Calculated properties

Formula & Method & Remark & Result \\
\hline
film of orthorhombic ThS$_2$ (011) on rhombohedral Ba$_3$W$_2$O$_9$ (01$\bar{1}$2) & r²SCAN+rVV10 with HSE06 band edges & - & valence offset (film less substrate) 2.45 eV; conduction offset (film less substrate) -0.82 eV \\
film of hexagonal CaIn$_2$P$_2$ (10$\bar{1}$0) on P-AuBr (001) & r²SCAN+rVV10 with HSE06 band edges & - & valence offset (film less substrate) 1.88 eV; conduction offset (film less substrate) 0.52 eV \\
monolayer MoSSe (Se side down) on Au(100) & r²SCAN+rVV10 with HSE06 band edges & this method failed a lab check: a barrier's change between two contacts, against spectra & electron barrier 0.947 eV; hole barrier 1.00 eV \\
cubic FeNi$_3$ (100)/hexagonal YB$_2$ (10$\bar{1}$1) & r²SCAN+rVV10 & - & work of separation 3.71 J/m²; shortest distance across 2.13 Å; contact potential 1.51 eV \\
AlN (0001) with a HfSn overlayer & r²SCAN with HSE06 band edges & this method failed its lab check & electron barrier 2.07 eV; hole barrier 3.54 eV \\
InP (001) with a Zr$_2$Co overlayer & r²SCAN with HSE06 band edges & this method failed its lab check & electron barrier 0.15 eV; hole barrier 1.19 eV \\
P-3m1 Ge2Sb2Te5(0001) on R-3 MgPSe3(0001) & r²SCAN+rVV10 & - & work of separation 0.23 J/m²; shortest distance across 3.70 Å; interface dipole 0.02 eV \\
cubic AlSb (110)/cubic InAs (110), lattice match 2 & r²SCAN+rVV10 & - & work of separation 0.87 J/m²; shortest distance across 2.47 Å; interface dipole 0.07 eV \\